vdW-DF3-opt2 run on InZr3 [P63/mmc, no. 194], (0001)-oriented surface, 10.3 Å thick finished: density of states within about 0.2 eV of the Fermi energy = 1.572 states/eV per atom
MACE-MPA-0 (machine-learned potential) run on Al5Co2Ni2Ru [Cm, no. 8] finished: average volume per atom = 12.2 A^3/atom
r²SCAN+rVV10 run on Fe2Co3Ni2 [R3m], (11-20) surface, 6.2 Å film finished: electron work function = 4.25 eV
DFT-LDA run on Se8V3W [Cm, no. 8], freestanding sheet, 2L (remark: doubtful) finished: electron work function = 5.70 eV
r²SCAN+D3(BJ) run on ordered PtS1.5Se0.5 [Cm, no. 8], freestanding sheet, 1L finished: energy of cleavage = 0.43 J m⁻²
PET-OMat-S (machine-learned potential) run on Hg2Rh [P4/mmm, no. 123], neutral Hg on the Rh site, 24-atom supercell, Rh-rich conditions finished: formation energy = 1.01 eV
r2SCAN meta-GGA run on YZr3N4 [Pm-3m], neutral Y vacancy, 32-atom cell finished: density of states within about 0.4 eV of the Fermi energy = 0.235 states/eV per atom
SOGGA run on Ir4NiW5 [P4/mmm, no. 123], (101)-oriented surface, 10.8 Å thick finished: density of states within about 0.2 eV of the Fermi energy = 0.769 states/eV per atom
DFT-LDA run on Se8SnTi2Zr, neutral Ti-site vacancy in a sheet, 24 atoms per supercell, pure elements as reference (remark: doubtful: it includes the strain energy of another functional's geometry) finished: formation energy = 4.79 eV
HSE06 hybrid DFT run on Al10CuMo [P-1, no. 2], neutral Cu on the Al site (next to 10 Al, 1 Cu and 1 Mo), 36 atoms per supercell, pure elements as reference (remark: doubtful: it includes the strain energy of another functional's geometry) finished: formation energy = -0.54 eV
r²SCAN+rVV10 run on MgO3Zn2 [Amm2, no. 38], Cu substitutional on Zn (site 3 of 4), 1/8 substitution finished: substitutional energy = 2.05 eV
MACE-MPA-0 (machine-learned potential) run on AlSr [Cmcm, no. 63], Sn substitutional on Al (4-fold site), 1/16 substitution finished: substitutional energy = -0.74 eV